## lone Co ad-atom on Re(0001)
r2SCAN+rVV10 results
distance to the closest Re atom at the transition state for the easiest surface hop: 2.40 angstrom
height above the topmost atom of the clean surface at the saddle point of the lowest-barrier hop: 1.92 angstrom
Bader partial charge at the lowest-barrier hop's transition state: 0.10 e
size of the adatom's Hirshfeld spin moment at the activated state of the easiest hop: 2.21 μB